Calculated properties

With r²SCAN+rVV10, we obtain for Pr2CF2 in P-3m1 a rigidity modulus of 60 GPa and a Young modulus of 154 GPa.

Calculations on Sc6Bi5Te in C2/m with r²SCAN yield a rigidity modulus of 38 GPa and a Young modulus of 95 GPa.

Calculations on BaSrCeZrO6 in P21 with r²SCAN yield a rigidity modulus of 63 GPa and a Young modulus of 165 GPa.

With r²SCAN, we obtain for Sc2O in I41/amd a rigidity modulus of 74 GPa and a Young modulus of 185 GPa.

Calculations on Ti4MoTe4 in I4/m with PBEsol yield a rigidity modulus of 46 GPa and a Young modulus of 115 GPa.

Calculations on TbFe6Ge6 in Cmcm with r²SCAN yield a rigidity modulus of 81 GPa and a Young modulus of 202 GPa.

Calculations on alpha-ZrSi in Pnma with r²SCAN yield a rigidity modulus of 99 GPa and a Young modulus of 243 GPa.

Calculations on BaZnMoF7 in P21/c with r²SCAN yield a rigidity modulus of 24 GPa and a Young modulus of 63 GPa.

Calculations on ScTiO3 in R-3 with r²SCAN+U yield a rigidity modulus of 58 GPa and a Young modulus of 158 GPa.

With r²SCAN+rVV10, we obtain for Cu2CdSnTe3Se in Cm a rigidity modulus of 21 GPa and a Young modulus of 55 GPa.

Calculations on CdGeN2 in Pna21 with r²SCAN yield a rigidity modulus of 76 GPa and a Young modulus of 196 GPa.

Calculations on TiRhSi in Pnma with r²SCAN yield a rigidity modulus of 99 GPa and a Young modulus of 255 GPa.

Calculations on Sr2Al2SiO7 in P21 with r²SCAN yield a rigidity modulus of 57 GPa and a Young modulus of 144 GPa.

With r²SCAN, we obtain for RaSiO3 in R-3m a rigidity modulus of 85 GPa and a Young modulus of 211 GPa.

With r²SCAN, we obtain for Zr3TlN in Cmcm a rigidity modulus of 73 GPa and a Young modulus of 186 GPa.

Calculations on Hf3Ge2 in P4/mbm with r²SCAN yield a rigidity modulus of 93 GPa and a Young modulus of 230 GPa.